optB86b-vdW gives SnSi3 (P2/m) (remark: doubtful: the gap is so narrow that the bands may be crossed or inverted) a calculated lowest direct bandgap of 0.088 eV.
HSE06 predicts that SnCdPAs (Cc) has a cell volume per atom of 26.9 Å3/atom.
PBEsol gives NbIr (P21/m) a ρ(300 K) of 22.8 μΩ cm.
r²SCAN gives Zn5PdNi (P4/mmm) a cell volume per atom of 14.2 Å3/atom.